Calculated properties

## YNpAs2 [P4/mmm, #123]
DFT (r2SCAN) results
average Bader volume per Y atom: 16.0 Å³
average Bader volume per Np atom: 22.0 Å³
average Bader volume per As atom: 32.1 Å³

## MnSn3 [Cmce]
DFT (r2SCAN) results
average Bader volume per Mn atom: 14.2 Å³
average Bader volume per Sn atom: 27.4 Å³

## Y4BiSe2 [Cmcm, #63]
r2SCAN+rVV10 results
average Bader volume per Y atom: 19.6 Å³
average Bader volume per Bi atom: 46.0 Å³
average Bader volume per Se atom: 31.9 Å³

## AlTa4S8 [F-43m, #216]
DFT (r2SCAN) results
average Bader volume per Al atom: 5.6 Å³
average Bader volume per Ta atom: 13.0 Å³
average Bader volume per S atom: 23.8 Å³

## Y5CTe5 [C2/m, #12]
r2SCAN+rVV10 results
average Bader volume per Y atom: 16.2 Å³
average Bader volume per C atom: 25.5 Å³
average Bader volume per Te atom: 41.8 Å³

## LaRhGe [P21/c]
DFT (r2SCAN) results
average Bader volume per La atom: 22.4 Å³
average Bader volume per Rh atom: 22.2 Å³
average Bader volume per Ge atom: 21.1 Å³

## MgPt6Bi [P4/mmm, #123]
DFT (r2SCAN) results
average Bader volume per Mg atom: 5.0 Å³
average Bader volume per Pt atom: 18.2 Å³
average Bader volume per Bi atom: 16.4 Å³

## YCu5Al7 [Imm2, #44]
DFT (r2SCAN) results
average Bader volume per Y atom: 15.4 Å³
average Bader volume per Cu atom: 17.6 Å³
average Bader volume per Al atom: 12.3 Å³

## LaCe3Pr2N6 [C2/m]
DFT (r2SCAN) results
average Bader volume per La atom: 19.9 Å³
average Bader volume per Ce atom: 17.8 Å³
average Bader volume per Pr atom: 18.9 Å³
average Bader volume per N atom: 15.5 Å³

## La3AuSi3 [Imm2, #44]
DFT (r2SCAN) results
average Bader volume per La atom: 24.5 Å³
average Bader volume per Au atom: 27.1 Å³
average Bader volume per Si atom: 24.9 Å³

## La2IrSi [P2_1/m, #11]
DFT (r2SCAN) results
average Bader volume per La atom: 24.1 Å³
average Bader volume per Ir atom: 30.0 Å³
average Bader volume per Si atom: 23.4 Å³

## Fe3Pt [Fm-3m, #225]
DFT (r2SCAN) results
average Bader volume per Fe atom: 10.9 Å³
average Bader volume per Pt atom: 19.3 Å³

## ScHfIrPt [F-43m]
DFT (r2SCAN) results
average Bader volume per Sc atom: 9.7 Å³
average Bader volume per Hf atom: 12.8 Å³
average Bader volume per Ir atom: 24.3 Å³
average Bader volume per Pt atom: 23.4 Å³

## Tl3LaY2Te6 [C2/m, #12]
r2SCAN+rVV10 results
average Bader volume per Tl atom: 32.3 Å³
average Bader volume per La atom: 23.5 Å³
average Bader volume per Y atom: 16.8 Å³
average Bader volume per Te atom: 44.7 Å³

## MgCu3Zn3 [P63/m]
DFT (r2SCAN) results
average Bader volume per Mg atom: 5.4 Å³
average Bader volume per Cu atom: 15.4 Å³
average Bader volume per Zn atom: 13.9 Å³

## Li8CeS6 [R-3, #148]
DFT (r2SCAN) results
average Bader volume per Li atom: 3.6 Å³
average Bader volume per Ce atom: 18.0 Å³
average Bader volume per S atom: 35.7 Å³

## Rh2NiSb [Pmmn, #59]
DFT (r2SCAN) results
average Bader volume per Rh atom: 15.5 Å³
average Bader volume per Ni atom: 11.0 Å³
average Bader volume per Sb atom: 15.7 Å³

## C3H8CaNO7P [P21]
r2SCAN+rVV10 results
average Bader volume per Ca atom: 11.7 Å³
average Bader volume per C atom: 6.1 Å³
average Bader volume per P atom: 2.9 Å³
average Bader volume per O atom: 16.4 Å³
average Bader volume per N atom: 12.6 Å³
average Bader volume per H atom: 3.4 Å³

## CaNi2H6 [P6/mmm, #191]
DFT (r2SCAN) results
average Bader volume per Ca atom: 13.1 Å³
average Bader volume per Ni atom: 12.2 Å³
average Bader volume per H atom: 5.6 Å³

## Sr3Pt2Si2 [Immm]
DFT (r2SCAN) results
average Bader volume per Sr atom: 20.6 Å³
average Bader volume per Pt atom: 38.5 Å³
average Bader volume per Si atom: 20.9 Å³

## Ga(SH)S [Pna21]
DFT (r2SCAN) results
average Bader volume per Ga atom: 12.8 Å³
average Bader volume per H atom: 5.4 Å³
average Bader volume per S atom: 30.0 Å³

## Tl3InBr6 [P4_2/m, #84]
r2SCAN+rVV10 results
average Bader volume per Tl atom: 30.5 Å³
average Bader volume per In atom: 15.0 Å³
average Bader volume per Br atom: 34.3 Å³

## Pd2CuZn3 [P4/mmm, #123]
DFT (r2SCAN) results
average Bader volume per Pd atom: 16.6 Å³
average Bader volume per Cu atom: 12.8 Å³
average Bader volume per Zn atom: 11.5 Å³

## Pd4Bi3 [I4/mmm, #139]
DFT (r2SCAN) results
average Bader volume per Pd atom: 18.7 Å³
average Bader volume per Bi atom: 22.1 Å³